At the DFT-LDA level, tetragonal FeCuGa2 [#123] (-1.2% [001] uniaxial strain) (remark: doubtful: it relaxed to a cell whose proportions differ from the given one's by over 8%) shows a N(E) within ~0.2 eV of EF of 0.630 states/eV per atom, an average Fermi velocity of 3.880 10⁵ m/s, a largest on-site spin moment of 0.000 Bohr magnetons, a strain-induced change in total energy of 0.657 meV atom⁻¹ and a uniaxial stress (tension positive) of -1.498 GPa.
At the DFT-LDA level, fluorite-type lead dioxide (under 4.5 GPa pressure) shows a N(E) within ~0.2 eV of EF of 0.212 states/eV per atom and an average Fermi velocity of 2.287 10⁵ m/s.
At the r²SCAN level, SbTe3 [Cmcm] shows a N(E) within ~0.2 eV of EF of 0.468 states/eV per atom.
According to HSE, rhombohedral IrCu5 [#155] (-0.75% (10-10) biaxial strain) has a N(E) within ~0.2 eV of EF of 0.295 states/eV per atom, a strain-induced change in total energy of 1.008 meV atom⁻¹ and an average in-plane normal stress (+ tensile, − compressive) of -1.769 GPa.
According to GGA-PBEsol, orthorhombic VMoPtNi [#47] has a N(E) within ~0.2 eV of EF of 0.898 states/eV per atom and an average Fermi velocity of 3.260 10⁵ m/s.
At the HISS level, cubic ZrRuCoMg [#216] (remark: doubtful: a missing or small moment may come from starting with too little spin, or none) shows a N(E) within ~0.2 eV of EF of 0.530 states/eV per atom and an average Fermi velocity of 5.876 10⁵ m/s.
At the GGA-PBEsol level, HfTa2Se4 [C2/m] shows a N(E) within ~0.2 eV of EF of 0.650 states/eV per atom.
At the SCAN+rVV10 level, rhombohedral Eu3HgSTe3 [#160] shows a N(E) within ~0.2 eV of EF of 1.510 states/eV per atom, a spin polarization near the Fermi level of 98.95 % and a largest on-site spin moment of 6.611 Bohr magnetons.
At the HSE level, orthorhombic LiMoPO [#51] ((100)-plane biaxial strain: +2.4%, cell clamped out of plane) shows a N(E) within ~0.2 eV of EF of 0.286 states/eV per atom.
According to r²SCAN, monoclinic Ni3Pd3InSn [#6] (+2% (010) biaxial strain) has a N(E) within ~0.2 eV of EF of 0.692 states/eV per atom, a strain-induced change in total energy of 8.694 meV atom⁻¹ and an average in-plane normal stress (+ tensile, − compressive) of 4.700 GPa.
At the HSE level, TiNi5Cu2 [I4/mmm] (-0.8% biaxial strain in the (001) plane) shows a N(E) within ~0.2 eV of EF of 0.256 states/eV per atom, a strain-induced change in total energy of 0.798 meV atom⁻¹ and an average in-plane normal stress (+ tensile, − compressive) of -1.374 GPa.
At the GGA-PBEsol level, tetragonal RhPd4Zn5 [#123] shows a N(E) within ~0.2 eV of EF of 0.272 states/eV per atom.
At the HSE level, tetragonal Ag8Tl [#139] (remark: doubtful: the k-mesh, or the interpolation on it, may be too coarse) shows a N(E) within ~0.2 eV of EF of 0.234 states/eV per atom.
At the HSEsol level, monoclinic SrCaPd2Cd4Si2 [#5] shows a N(E) within ~0.2 eV of EF of 0.386 states/eV per atom.
According to HSE, monoclinic Sn4GeSiC2 [#6] (under 2 GPa pressure) has a N(E) within ~0.2 eV of EF of 0.135 states/eV per atom.
According to optB88-vdW, tetragonal FeZn [#123] has a N(E) within ~0.2 eV of EF of 0.472 states/eV per atom, an average Fermi velocity of 4.774 10⁵ m/s, a spin polarization near the Fermi level of -34.95 % and a largest on-site spin moment of 2.356 Bohr magnetons.